Computed values

compound	system	method	remark	result
OH-terminated amorphous HfO2 (6.7 OH nm⁻²)	(cyclopentadienyl)trimethoxohafnium adsorbed, 1.19 nm² cell	r²SCAN+rVV10	not checked against measurements; one patch of a glass that a learned potential made	molecular adsorption energy (negative if bound) -2.90 eV
CO on P's site in free-standing monolayer phosphorene	-	dielectric-dependent range-separated hybrid r²SCAN	depends on the cell's size; a charge is only barely stable; such values missed their lab check	transition level above valence band (+1/0) 0.04 eV; transition level below conduction band (+1/0) 2.11 eV; transition level relative to the vacuum level (+1/0) -5.72 eV
clean α-Al2O3(0001)	surface Al atom (bonded to 3 O, and to C of the adsorbate; 0.7 Å above the adsorbate-free surface's top heavy atom) beside reacted SiMe3(OMe) (split into C3H9OSi (on Al and O) and CH3 (on Al)), coverage 0.73 per nm²	r²SCAN on r²SCAN+rVV10 geometries	other products may be lower	Bader charge of Al (ground state) 2.43 e; Bader charge of Al (with the core hole, counting its charge) 2.77 e
aqueous conversion of [FeCl2(OH)(H2O)2] (distorted trigonal bipyramidal, sextet) to [FeCl2(OH)(H2O)3] (octahedral, sextet)	balanced by liquid water	ωB97M-V/SMD//B3LYP-D4 with no outer waters	not checked against measurements	standard Gibbs energy change at 25 °C 3.7 kJ/mol
amorphous In-Ga-Zn oxide (In:Ga:Zn = 4:1:1)	hydroxyl's O at interstitial H (charge -1; with two electrons trapped on metals)	LAK on r²SCAN geometries	such values missed their lab check; a learned potential made the glass; some sites may ionize in a larger cell; some sites aren't minima in HSE06; some sites include a lasting rearrangement of the glass; most sites are probably less stable than at charge +1	size of the quadrupole coupling C_Q of ¹⁷O (mean over 16 sites) 5.65 MHz; size of the quadrupole coupling C_Q of ¹⁷O (lowest of 16 sites) 3.08 MHz; size of the quadrupole coupling C_Q of ¹⁷O (highest of 16 sites) 7.46 MHz; scatter (1σ) of the size of the quadrupole coupling C_Q of ¹⁷O (over 16 sites) 1.23 MHz; size of the quadrupole coupling C_Q of ¹⁷O (mean over the 3 sites where it's bonded to 2 In) 5.43 MHz; size of the quadrupole coupling C_Q of ¹⁷O (mean over the 3 sites where it's bonded to 2 In and 1 Zn) 4.33 MHz
model SiOCH: methylated a-SiO2, 2.8 Si-CH3 nm⁻², 1.4 OH nm⁻²	reaction [C2H3O2]* + Ta(NMe2)5 → NMe2* + [C2H3O2]Ta(NMe2)4 (Ta(NMe2)5 = pentakis(dimethylamido)tantalum) at a full inhibitor layer of acetic acid (bound by AcOH + OH* → C2H3O2* + H2O; 0.7 per nm²), 1.45 nm² cell, gas at 10 Pa	transition-state theory on ωB97M-V//r²SCAN+rVV10	not checked against measurements; one patch of a glass that a learned potential made; the slab may have a lower form; with estimated vibrations	log10 of the rate constant of the reaction from the adsorbed state in s⁻¹ (250 °C) -4.7
reaction SiI* → I* + Si* on Si-terminated hexagonal MoSi2(10-11)	-	optB88-vdW//rev-vdW-DF2	the same calculation in rev-vdW-DF2 missed its lab check; the barrier may be too low, as DFT didn't follow the whole path	activation barrier from the adsorbed reactant 0.39 eV
bare Ru(0001)	reaction HfCp(NMe2)3 → Hf(C5H5)(NMe2)2* + NMe2* (HfCp(NMe2)3 = (cyclopentadienyl)tris(dimethylamido)hafnium) at a full inhibitor layer of bis(dimethylamino)dimethylsilane (bound by SiMe2(NMe2)2 → SiC6H17N2* + ½ H2; 1.9 per nm²), 1.57 nm² cell	r²SCAN+rVV10	an unconfirmed saddle; the inhibitors move aside, over an unknown barrier	reacting Hf-N distance at the transition state 3.44 Å; reacting N-Ru distance at the transition state 2.16 Å
CH3CHNHCH3 on Ni-terminated δ-Ni2Si(100), axes b < a < c	-	RPBE//rev-vdW-DF2	the same calculation in rev-vdW-DF2 missed its lab check	formation energy (against CH4(g), NH3(g) and H2(g)) 3.10 eV
Ta2Cl10(s) → Ta2Cl10(g)	molecular crystal, space group C2/m, 3 formula units per primitive cell	PBE0-D4//rev-vdW-DF2	the same calculation in rev-vdW-DF2 missed its lab check on differences between like compounds	static sublimation energy (no vibrations) 104.9 kJ/mol; sublimation enthalpy at 298 K 99.7 kJ/mol; D4 dispersion part of the static sublimation energy 126.5 kJ/mol
pristine W(110)	bis(ethylbenzene)molybdenum adsorbed on a full inhibitor layer of 3-hexyne (bound by hexyne → C6H9* + ½ H2; 3.4 per nm²), less one molecule per cell,, 1.48 nm² cell	rev-vdW-DF2//r²SCAN+rVV10	not checked against measurements; a structure isn't fully relaxed	molecular adsorption energy (negative if bound) -0.93 eV
a-InGaZnO (In:Ga:Zn = 4:2:3)	In atom (bonded to 6 O at 2.10 to 2.39 Å), defect-free, quenched sample 1	LAK on r²SCAN geometries	such values missed their lab check, which had only other elements; a learned potential made the glass	quadrupole coupling C_Q of ¹¹⁵In -222 MHz
a-Si3N4 with 4.3 NH2/nm² and 4.3 NH/nm²	reaction N-H* + HfI4 → N-HfI3* + HI at a full inhibitor layer of acetylacetone (enol) (bound by Hacac + NH2* → C5H7O2* + NH3; 3.4 per nm²), 1.16 nm² cell, gas at 10 Pa	transition-state theory on rev-vdW-DF2//r²SCAN+rVV10	not checked against measurements; from a constrained structure, not a true saddle; its edge-sharing tetrahedra may be unusually reactive; one patch of a glass that a learned potential made; other bonds change too; the slab has a lower form; with estimated vibrations	log10 of the rate constant of the reaction from the adsorbed state in s⁻¹ (250 °C) -41.2
a-InGaZnO (In:Ga:Zn = 5:1:3)	Ga atom (bonded to 4 O at 1.85 to 1.91 Å), defect-free, quenched sample 2	r²SCAN with semicore states	such values missed their lab check; a learned potential made the glass	quadrupole coupling C_Q of ⁷¹Ga -13.6 MHz
bare Mo(110) surface	adsorbed product of the step WF6 → WF5* + F*, coverage 0.89 per nm²	r²SCAN on r²SCAN+rVV10 geometries	the product may have lower forms	work function with the adsorbate 5.55 eV
H interstitial in amorphous Ga2O3	180-atom sample no. 5, Fermi level at the conduction band minimum, against ½H2	HSE06 (relaxed in HSE06)	a learned potential made the glass; the activation energy is too high, to judge by measurements	lowest formation energy plus long-range migration barrier (charge +1) 1.24 eV